DFT results

[r2SCAN+U] Ba6Cr5VO24 (P21/m): formation energy = -2.50 eV/atom
[the study of a defect in HSE06 (with r2SCAN+rVV10's lattice and size correction)] orthorhombic GeS, interstitial hydrogen (H_i): formation energy of interstitial H⁺ at the valence-band top, from H2 gas, by HSE06 = 0.54 eV